First-principles data

At the r2SCAN ΔSCF on r2SCAN+rVV10 geometries level, an Al atom (bonded to O and 2 C, and to O of the surface) of intact adsorbed AlMe2(OiPr) on β-Si3N4 (0001) facet functionalized with OH at 6.0/nm² and NH at 6.0/nm² (coverage 0.67 per nm²) (remark: its lab check passed, but had no case like this; the surface is metastable, as it has a lower form; its calibration, in a metal, may not carry over) shows a binding energy Eb of the aluminum 2p3/2 level with respect to the vacuum level of the surface without adsorbates (calibrated to one measured line) of 78.58 eV.
According to RPBE//rev-vdW-DF2, the reaction Ni(CH2CHCH2)(Cp)* → Ni(CH2CHCH2)* + (Cp)* on Al/Ni-terminated NiAl(110) precovered with 5.3 CH3 per nm² (0.94 nm² cell) (remark: the saddle has no imaginary mode on a rigid slab; a lower path may have been missed; DFT didn't follow the whole path; the reactant is unbound in this method, so this means little) has a forward activation barrier from the adsorbed reactant of 2.05 eV.
According to r2SCAN ΔSCF, a metal with a share of the trapped electrons at an O vacancy holding one H (charge -1; with two electrons trapped on metals) in non-crystalline InGaZnO4 formed by cooling at 270 kelvin per picosecond (remark: not checked against measurements; a learned potential made the glass; most sites may ionize in a larger cell; some sites include a lasting rearrangement of the glass; most sites are probably less stable than at charge +1) has a site-to-site variation (1σ) in the Ga 2p core-level shift across the 7 sites where the atom in question is Ga of 0.36 eV.
According to HSE06 hybrid DFT, a Ge–N defect pair (Ge_{Al}–N_{i}) in 2H-AlN (charge -1, spin 1/2, about Cs symmetry, nucleus: N with 4 Al at 1.87 to 1.90 Å, 3.24 Å from the atom with the most spin) (remark: this charge is never the stable one) has a ¹⁴N Fermi contact hyperfine constant of 9.70 MHz, a dipolar hyperfine coupling T of ¹⁴N (A∥ = A_iso + 2T) of 1.13 MHz, a ¹⁴N quadrupole coupling constant e²qQ/h of -0.17 MHz, an EFG asymmetry (Vxx − Vyy)/Vzz of 0.18, a N↑ − N↓ in the atom's Voronoi cell of 0.028 electrons and an atomic s spin population ρs (PAW sphere) of 0.003 electrons.
At the HSE06 hybrid DFT level, V_Ga + H near the interface of an amorphous Al2O3 film on amorphous InGaZnO4 (2.2 Å into the amorphous InGaZnO4 from interface 1) (remark: one site in one model; a metastable level; the glass itself may hold the carrier; the passivant doesn't stay bonded at the defect; includes a wider rearrangement of the stack; an unsure charge correction; this method missed its lab check) shows a (+4/+3) charge transition level above the VBM of amorphous InGaZnO4 of 1.97 eV.
At the r2SCAN+rVV10//rev-vdW-DF2 level, formation of cyclo[CCHCHCHCH]* and O* from cyclo[CCH(O)CHCHCH]* on the Cu(111) facet (remark: the same calculation in rev-vdW-DF2 missed its lab check) shows a forward activation barrier from the adsorbed reactant of 0.66 eV.
According to r2SCAN+rVV10, an unsupported (011) nanosheet comprising 8 cationic layers of orthorhombic Pca21-HfO2 (polar axis c, with 1 × (NH2⁻ added on the positive face and H⁺ added on the negative face) per 37 Å² cell) (remark: not checked against measurements; the bare film is only metastable) has a ΔE_rxn per pair of charges added to the faces (clean-slab reference, NH3 consumed, exothermic if negative) of -2.531 eV.
At the r2SCAN+rVV10//rev-vdW-DF2 level, Si2Cl6* on Co/Si-terminated CoSi(100) with Si* preadsorbed at 13.7 nm⁻² (1.17 nm² cell) (remark: the same calculation in rev-vdW-DF2 missed its lab check on clean surfaces; an adsorbed state may be short-lived; the slab's lower magnetic state isn't used; it binds differently on the clean surface) shows a change in adsorption energy relative to the clean surface (positive = weaker binding) of 1.24 eV.
At the DFT-LDA level, BaTiO3 (perovskite, 8 f.u. cell, 2 Sr in place of Ba, 2 Hf in place of Ti) (one quasi-random cell, stress-free, space group Cm, pseudocubic axes a ≤ b ≤ c, single domain at 0 K and fixed strain) (remark: the same calculation in r2SCAN+rVV10 missed its lab check; the cell is polar, so this may be a frozen ferroelectric's response) shows a smallest principal static dielectric constant εs,min of 33.5, a principal static dielectric constant ε2 (ε1 ≤ ε2 ≤ ε3) of 73.0 and a largest eigenvalue of the static dielectric tensor of 74.8.
According to ωB97M-V/SMD//B3LYP-D4, the scission of the Si-N bond of Si(NH2)3-NH2 (a Si3N4 model cluster) by OH⁻ in aqueous solution (6 further explicit waters, etchant at 1 mol/L, associative path) (remark: this method missed its lab check; ωB97M-V's Si-N barriers are far below those from measured etch rates) has a largest free energy barrier at 25 °C measured from the reactants or any preceding minimum of 54.3 kJ/mol, a log10(k_Eyring/s⁻¹) per bond at 25 °C with 1 mol/L etchant of 3.3 and a log k2 (Eyring, per bond, k2 in M⁻¹ s⁻¹, 25 °C, infinite dilution) of 3.3.
At the PBEsol on HSE06 geometries level, the vanadium interstitial in zinc-blende Si0.5Ge0.5 (an ordered alloy, charge +2, spin 3/2, about Td symmetry, nucleus: Si with 4 Ge at 2.40 Å, 6.07 Å from the atom with the most spin, mean of 12 alike) (remark: the isotropic part lacks core polarization) shows an isotropic hyperfine interaction with the ²⁹Si nucleus of -1.43 MHz and a ²⁹Si dipolar hyperfine coupling T (A∥ = a_iso + 2T) of -0.33 MHz.
According to rev-vdW-DF2, an ordered monolayer of the carboxylic acid C13H26O2 (R-COOH → RCOO* + ½ H2, R = dodecyl) on unpassivated (001) face of β-Mo2N (3.69 molecules per nm², 2 per cell) (remark: not checked against measurements; r2SCAN+rVV10's magnetism here may be an artefact; the uncoated surface has a lower, rebuilt form) has a grafting energy per molecule from the vapour onto the ungrafted surface (favourable when negative) of -3.25 eV and a reaction energy per unit area relative to the uncoated surface and gas-phase molecules (negative = favorable) of -12.0 eV/nm².
At the LAK on r2SCAN geometries level, an In atom (bonded to 4 O; to 5 O without the defect; 2.34 Å from the defect) at an O vacancy (charge 0; the missing O was bonded to 2 In, 1 Ga and 1 Zn; nearest metals In at 1.8 Å, Zn at 1.9 Å, In at 2.3 Å, Zn at 3.2 Å and Ga at 3.2 Å) in amorphous 1:3:2 indium-gallium-zinc oxide (remark: such values missed their lab check, which had only other elements; a learned potential made the glass; includes a lasting rearrangement of the glass; the sign means little, as η is near 1) shows a ¹¹⁵In quadrupolar coupling constant C_Q of 227 MHz.
At the ωB97M-V/SMD//B3LYP-D4 with 12 explicit outer waters plus a DLPNO-CCSD(T) correction found without them level, [Ru(C3H3O4)(H2O)4]⁺(aq) = [Ru(C3H2O4)(H2O)4](aq) + H⁺(aq) (ligand, in any protonation state: malonate) (remark: the same calculation in ωB97M-V/SMD missed its lab check; the method's mean absolute error on like measurements is 1.9 log units) shows a pKa value at 25 °C of 1.1.
At the r2SCAN meta-GGA level, P bound to the Si vacancy in TaSi2 (space group P6222, hexagonal) (P next to 5 Ta and 7 Si) (remark: rough, from a coarse k-mesh) shows a V_rel of -1.0 Å3.
At the RPBE//rev-vdW-DF2 level, CH3CH(CH3)OH adsorbed on Rh(111) precovered with 1.9 acac per nm² (1.57 nm² cell, acac: acetylacetonate) (remark: the same calculation in rev-vdW-DF2 missed its lab check on clean surfaces) shows an adsorption energy, with more negative values meaning stronger binding of 0.28 eV.
At the r2SCAN meta-GGA level, an O–O defect pair (O_{F}–O_{F}) in CaF2 (space group Fm-3m, cubic) (charge +1, D2h symmetry) shows a d(O–O) at the defect of 1.341 Å and a total magnetic moment (spin contribution) of 1 μ_B.
At the HSE06 at r2SCAN's lattice level, a C–vacancy defect pair (C_{B}–Va_{N}) in BN (space group F-43m, cubic) (charge +1, C3v symmetry) shows a ⟨d(C–N)⟩ over 3 N neighbors of the defect C of 1.473 Å.
According to harmonic transition-state theory on optB88-vdW//rev-vdW-DF2, the dissociation of adsorbed N2H4 into 2 adsorbed NH2 on Ru(0001) with 2.9 preadsorbed PF3 per nm² (1.02 nm² cell) (remark: the same calculation in rev-vdW-DF2 missed its lab check on clean surfaces' barriers; any barrier to entering the layer is left out) has a log10(sr) at 300 °C, with sr the reactive sticking coefficient without blocking by the layer of 0.0.
At the r2SCAN on r2SCAN+rVV10 geometries level, an unsupported 6-cation-layer ZrO2 (101) slab cleaved from the tetragonal P42/nmc phase (indexed on a 3.6 × 3.6 × 5.2 Å cell, with 2 H2O taken up on each face, doped with 2 Al for Zr and 1 O vacancy per 45 Å² cell, dopants in the middle layers) (remark: not checked against measurements; the doped film is only metastable; sensitive to the arrangement of H) shows a magnitude of the doping-induced change in the vacuum-level step of 0.60 eV.
According to HSE06-D3(BJ)//r2SCAN+rVV10, the reaction C(CH3)3* → H* + CH2C(CH3)2(g) (β-hydride elimination; the group's β H atom goes to a surface As atom that is two bonds from its site) at the two atoms of one dimer (As-C(CH3)3 and bare As) on otherwise clean GaAs(001)-c(4×4)β (the dimer is the middle one of its block, 1.28 nm² cell) (remark: not checked against measurements; a higher saddle may lie on the way; other bonds change too; the saddle covers only part of the step) has an Ea,rev (from adsorbed products) of 0.60 eV.
According to HSE06 hybrid DFT, zinc on the hafnium site near the interface of a-HfO2 on a-InGaZn4O7 (5.9 Å into the amorphous HfO2 from interface 1, at a site bonded to 6 O) (remark: one site in one model; shallow levels aren't counted; includes a wider rearrangement of the stack) has a q(EF = E_VBM), a-InGaZn4O7 of 0.00 e and an equilibrium defect charge in the n-type limit, EF = EC of amorphous InGaZn4O7 of -2 e.
According to one-shot HSE06 on r2SCAN+rVV10 orbitals and geometries, an unsupported (100) nanosheet of 8 cation layers taken from cubic rock-salt GaN (Fm-3m) (2×2 cell, with 2 HF taken up on each face per 36 Å² cell) (remark: not checked against measurements) has an energy of the crystal that it was cut from relative to the bulk wurtzite (P63mc) phase of 971.7 meV per cation.
According to r2SCAN meta-GGA, a P self-interstitial (P_{i}) in cubic InP (space group F-43m, cubic) (charge 0, Cs symmetry, local vibrational mode: the highest of 3 found about its light atoms, mainly a stretch of P-P) has a mode kinetic energy fraction on the defect P of 0.50, a fraction of the mode's kinetic energy on one P atom 2.13 Å from the defect P atom of 0.48 and an angle of the mode eigenvector to a ⟨110⟩ axis at the defect's phosphorus atom of 15 deg.
At the DD-PBE0 level, one added water molecule, intact or split into two hydroxyls, in amorphous In-Ga oxide (In:Ga = 1:5) (mean over sites beside voids) (remark: a learned potential made the glass; not checked against measurements, and a related check on crystals missed) shows an energy change on splitting the molecule into two hydroxyl groups of -0.38 eV.
At the HISS level, carbon substituting for oxygen together with added hydrogen near the amorphous SiO2/amorphous InGaZnO4 interface (2.2 Å into the amorphous InGaZnO4 from interface 2) (remark: one site in one model; a metastable level in HSE06; the glass itself may hold the carrier; the same calculation in HSE06 missed its lab check) shows a (0/-1) charge transition level above the VBM of amorphous InGaZnO4 of 2.84 eV.
According to rev-vdW-DF2 on r2SCAN+rVV10 geometries, one triplet O2 molecule in borosilicate glass with an atomic ratio B:Si = 4:15 (modeled as Si30B8O72) (at one cell's bottleneck, in a ring of 7 Si, 3 B and 10 O atoms, centred 2.49 Å from the nearest atom of the undisturbed glass, closest contact O to O 2.65 Å) (remark: not checked against measurements; the glass is a bond-switching model; the search can miss sites where the gas takes an electron or reacts) has a permeation barrier (highest point on the lowest-barrier path through the glass, relative to the free gas) of 0.29 eV and a diffusion barrier (highest point on the lowest-barrier path through the glass, relative to the lowest-energy site) of 0.57 eV.
According to rev-vdW-DF2 + harmonic transition-state theory, outward diffusion of C at the ferromagnetic Co(0001) surface (2.1 C atoms/nm², from its most stable site 2.15 to 4.3 Å deep to that up to 2.15 Å deep) (remark: this method missed its lab check; a lower route may have been missed) has a lg(k/s⁻¹) at 200 °C of -6.3, a lg(k/s⁻¹) at 300 °C of -2.9 and a lg(k/s⁻¹) at 400 °C of -0.5.
According to RPBE//rev-vdW-DF2, the dissociation of adsorbed CH3NHC into adsorbed CH2NHC and H on the Co/Si-terminated CoSi2(110) surface has a forward activation barrier from the adsorbed reactant of 1.48 eV.
According to HSE06 on r2SCAN geometries, a Zn atom (bonded to 4 O at 1.89 to 2.03 Å) in amorphous gallium zinc oxide with an atomic Ga:Zn ratio of 2:1 (defect-free, quenched sample 5) (remark: such values missed their lab check; a learned potential made the glass) has a C_Q(⁶⁷Zn) of -23.5 MHz.
According to DD-RSH-CAM, a vanadium-on-Al substitution in ordered Sc0.125Al0.875N (space group Cm, monoclinic) (an ordered alloy, on the 2a site with 4 N neighbours at a mean 1.91 Å) (remark: less sure for a partly filled d or f shell; this method missed its lab check) has an ε(2+/+) − Ev of 1.42 eV, an Ec − ε(2+/+) of 4.58 eV, an ε(+/0) − Ev of 2.46 eV, an Ec − ε(+/0) of 3.55 eV, an ε(0/-) − Ev of 4.80 eV and an Ec − ε(0/-) of 1.21 eV.
According to ωB97M-V//r2SCAN+rVV10, the reaction AlI* + F* + HI(g) → AlI2* + HF(g) at a top Al atom (originally bonded to 3 F and 3 O) on fluorinated α-Al2O3(0001) with 10.2×10¹⁴ F/cm² (in a rebuilt form of the surface, 1.37 nm² cell) (remark: not checked against measurements; a state may be metastable; the surface has many rebuilt forms, and lower ones may exist) has a ΔE_rxn for the ligand-uptake step of 0.63 eV.